Computed values

Q: What does rev-vdW-DF2 give for Ta(CH$_{3}$)$_{2}$(a) + H(a) → Ta(CH$_{3}$)(a) + CH$_{4}$(a) on TaSi$_{2}$(10$\bar{1}$2) (Si-terminated)?
A: The breaking Ta-C bond distance at the TS is 2.38 angstrom, the C···H distance in the TS geometry (bond making) is 1.54 angstrom, the magnitude of the TS imaginary frequency with the slab atoms held fixed is 1000 cm⁻¹, the net charge on the adsorbate at the saddle point (Bader partitioning) is 0.39 e and the ZPE correction to E$_{a}$,fwd is 0.02 eV.